Ga5AgS8 (space group F-43m) (on the lattice of Sc5AgS8) was studied in PBEsol, where its N(E) within ~0.4 eV of EF equals 0.274 states/eV per atom. Within HSEsol, Mo2Al intermetallic (space group P-3m1, no. 164) is found to have a N(E) within ~0.4 eV of EF of 0.367 states/eV per atom and a maximum zone-centre vibrational frequency of the computational cell of 379.1 1/cm. Within r2SCAN, gold tin antimonide (Au3SnSb2) (space group Fmmm, no. 69) is found to have a N(E) within ~0.4 eV of EF of 0.444 states/eV per atom. Ti6HfNb2In3 intermetallic (space group Cmmm, no. 65) (+1.2% (001) biaxial strain) was studied in HSE06, where its N(E) within ~0.4 eV of EF equals 0.756 states/eV per atom, its strain energy per atom equals 2.834 meV atom⁻¹ and its direction-averaged in-plane stress σip (positive for tension) equals 1.941 GPa. ScRhFeCd (space group I-4m2) was studied in HSE06 (remark: doubtful: it relaxed to a cell whose proportions differ from the given one's by over 8%), where its N(E) within ~0.4 eV of EF equals 0.388 states/eV per atom, its spin polarisation in the vicinity of the Fermi level equals -12.48 % and its largest atomic spin magnetic moment equals 3.151 Bohr magnetons. Within HISS, rutile-type IrO2 is found to have a N(E) within ~0.4 eV of EF of 0.368 states/eV per atom. Within HISS, silver tin antimonide (Ag4SnSb) (space group P4mm, no. 99) is found to have a N(E) within ~0.4 eV of EF of 0.263 states/eV per atom. orthorhombic PtGe was studied in HSE06, where its N(E) within ~0.4 eV of EF equals 0.208 states/eV per atom. TiVMoRuN2 (space group C2, no. 5) was studied in HSE06, where its N(E) within ~0.4 eV of EF equals 0.410 states/eV per atom and its formation energy referenced to the Imm2 phases of Ti2MoRuN2 and V2MoRuN2 equals -8.289 meV atom⁻¹. BaCaNiSbO6 (space group F-43m) was studied in HSE12, where its N(E) within ~0.4 eV of EF equals 0.117 states/eV per atom and its maximum zone-centre vibrational frequency of the computational cell equals 711.9 1/cm. Within HISS, MgYPdSi2 (space group F222) is found to have a N(E) within ~0.4 eV of EF of 0.184 states/eV per atom and a maximum zone-centre vibrational frequency of the computational cell of 496.8 1/cm. W3Mo (space group R-3m) was studied in revTPSS, where its N(E) within ~0.4 eV of EF equals 0.515 states/eV per atom.